Simulation summary

Eu₂H₃F [P3̄m1] by HSE06 -> lowest optical phonon at the zone centre (negative if imaginary) 76.56 cm⁻¹
NaSr₂Fe₂N₃ [Cc] by PET-OMat-S (machine-learned potential) -> lowest optical phonon at the zone centre (negative if imaginary) 81.22 cm⁻¹